crystal, space group, method, CIELAB lightness, a*, b*, CIELAB chroma C*
SnPaN, "P4/nmm, tetragonal", r²SCAN, 78, -1, 0.00, 1
SnPt₂Ca, "P6₃/mmc, hexagonal", r²SCAN, 78, -4, 7, 8
Bi₂InZr₆, "P6̄2m, hexagonal", r²SCAN, 73, 12, 0.00, 12
RhNiSe₄, "P2/m, monoclinic", r2SCAN+rVV10, 80, 0.00, 5, 5
PtCu4Au, Pmmm, r²SCAN, 84, -1, 6, 6
BiGa₂Au₂, "I4/mmm, tetragonal", r²SCAN, 88, -1, 1, 1
AlSbSe4, C2/m, r2SCAN+rVV10, 60, -2, -2, 3
SnAgTi, "P6₃/mmc, hexagonal", r²SCAN, 74, 2, 0.00, 2
Sn₄Mg₃La₂, "Cmce, orthorhombic", r²SCAN, 79, -1, 1, 1
TiRhIrCu, Pmmm, r²SCAN, 84, -1, -2, 2
Ni₃Ti₃GeSi₂, "P6̄2m, hexagonal", r²SCAN, 76, -1, 3, 3
HfIrGe, P-62m, r²SCAN, 75, 1, 2, 2
Cu5Ge, Cmmm, r²SCAN, 84, 6, 9, 11
monoclinic V6C5, C2/m, r²SCAN, 78, 1, 6, 7
Ni₆ScB₄, "I4̄2m, tetragonal", r²SCAN, 79, 4, 7, 8
IrZr₆Se₂, "P6̄2m, hexagonal", r²SCAN, 81, 0.00, 2, 2